Simulation summary

* OH/H-terminated Ge(100)-(2×1) (one of each per dimer, all OH on the same side of the dimer row), band of the bend of OH bonded to Ge (3 modes per cell) at the reacting site before the step O-H* + MoO2Cl2 → O-MoO2Cl* + HCl, 1.3 nm² surface cell: rev-vdW-DF2 harmonic freq. (intensity-weighted avg.) 917 cm^-1
* β-Si3N4(0001) with 6.0 NH2 and 6.0 NH per nm², band of the Si-N stretch of NH2 bonded to Hf and Si (mixed with the motion of the slab's own bonds; 4 modes per cell) at the reacting site after the step N-H* + Hf(OMe)4 → N-Hf(OMe)3* + MeOH, 1.5 nm² cell: PBEsol (remark: such values missed their lab check in r2SCAN+rVV10; the product may have lower forms) harmonic freq. (intensity-weighted avg.) 805 cm^-1
* amorphous SiO2 with a surface OH density of 4.1 nm⁻², band of the bend of OH bonded to Si (the highest in wavenumber of 4 such; one mode per cell) at the reacting site before the step O-H* + SiMe2(NMe2)2 → O-SiMe(NMe2)2* + CH4, 1.5 nm² surface cell: r2SCAN+rVV10 (remark: such values missed their lab check in r2SCAN+rVV10; one small patch, and a learned potential made the glass) harmonic vibrational frequency 1142 cm^-1, vibrational wavenumber in the harmonic approximation with hydrogen exchanged for deuterium 856 cm^-1
* clean Si(001)-(2×1) surface, band of the rock of PH2 bonded to Si (one mode per cell) at the reacting site after the step PH3(g) → PH2* + H* (at the two atoms of one dimer (bare Si and bare C)), 2.4 nm² surface cell: PBEsol (remark: the product may have lower forms) harmonic vibrational frequency 659 cm^-1
* gaseous WF2, name: tungsten difluoride: ωB97X-D3(BJ) (remark: a ground state's spin is unsure) harmonic wave number ν̃ of vibration 1 of 4 in order of increasing energy 76 cm^-1, harmonic wave number ν̃ of vibration 2 of 4 in order of increasing energy 80 cm^-1, harmonic wave number ν̃ of vibration 3 of 4 in order of increasing energy 724 cm^-1, harmonic wave number ν̃ of vibration 4 of 4 in order of increasing energy 735 cm^-1
* bare Ru(0001), band of the in-plane vibration of H bonded to three Ru (the higher in wavenumber of 2 such; one mode per cell) at the reacting site after the step H2O → OH* + H* (H2O dissociates at a bond to H), 1.0 nm² cell: PBEsol (remark: such values missed their lab check in r2SCAN+rVV10; the product may have lower forms) harmonic vibrational frequency 844 cm^-1
* CuAu-type As2GaIn, H–vacancy complex (H_i–V_As), In and Ga in alternate (001) planes (the real alloy is mostly random), charge 0, Cs symmetry, local vibrational mode: the 3rd highest of 3, a bend or wag of H across its bond to Ga: r2SCAN (remark: the structure may be metastable in r2SCAN) harmonic frequency 491 cm^-1, harmonic vibrational frequency (64-site supercell, single k-point) 519 cm^-1, harmonic wavenumber with deuterium substituted for the hydrogen atom of the defect 355 cm^-1
* orthorhombic hafnium oxide (HfO2) (Pca2_1), H–vacancy complex (H_i–V_Hf), charge -3, C1 symmetry, local vibrational mode: the 2nd highest of 2, a bend or wag of H across its bond to O: HSE06 at r2SCAN's lattice harmonic frequency 882 cm^-1